r2SCAN+rVV10 gives C4H10Cl2N10Zn [C2/c] (at 8 GPa) (remark: doubtful) a m_e* of 7.23 m₀.

rev-vdW-DF2 predicts that Sn4HfSe10 [P-3m1] has a m_e* of 0.39 m₀.

mTASK gives C17H10N5O8Te4 [P-1] (remark: doubtful) a m_e* of 3.82 m₀.

PBEsol predicts that Ca3BiClBr2 [P4/mmm] has a m_e* of 0.38 m₀.

HSE06 gives ZnHgPb2Se4 [Pm] a m_e* of 0.49 m₀.

PBEsol gives Cs2SeS2 [Cmc21] (-3% uniaxial strain along [001]) a m_e* of 0.56 m₀.

HSE06 predicts that BiLi9Sb2 [Immm] (-1.5% biaxial strain in the (001) plane) (remark: doubtful) has a m_e* of 0.34 m₀.

PBEsol gives GaY3O6 [Cmc21] a m_e* of 0.46 m₀.

revTPSS predicts that Ga2BN3 [Imm2] (at 5 GPa) has a m_e* of 0.27 m₀.

PBEsol predicts that NaSrSbCl6 [P312] (on the lattice of NaCaSbCl6) (remark: doubtful) has a m_e* of 1.93 m₀.

rev-vdW-DF2 predicts that β-SnSe [Cmcm] (+2% uniaxial strain along [001], other dimensions held) (remark: doubtful) has a m_e* of 0.20 m₀.

GLLB-SC predicts that HfInNaF6 [P312] (+3% biaxial strain in the (10-10) plane, other dimensions held) (remark: doubtful) has a m_e* of 1.32 m₀.